DFT results

[DFT-r2SCAN] MnVP₂O₈F₂ (P1̄, no. 2), neutral P vacancy (Vac_P), 28-atom cell (remark: doubtful): mean outward NN displacement Δr around the defect = 0.278 Å, maximum change in position of a host atom = 0.561 Å
[DFT-r2SCAN] scandium titanium nitride ScTi₂N₂ (Immm, no. 71), (010)-oriented surface, 4.1 Å film: surface energy σ = 1.9 J/m²
[DFT-HSE06] Mg14CrGa (P-6m2), neutral H interstitial, 32-atom cell: density of states within about 0.4 eV of the Fermi energy = 0.302 states/eV per atom, spin polarization ratio near the Fermi energy = -7.64 %, net magnetic moment of the simulation cell (spin only) = 8.58 Bohr magnetons, largest atomic spin magnetic moment = 4.337 Bohr magnetons
[DFT-PBEsol] NbMo6 (R-3): density of states within about 0.4 eV of the Fermi energy = 0.565 states/eV per atom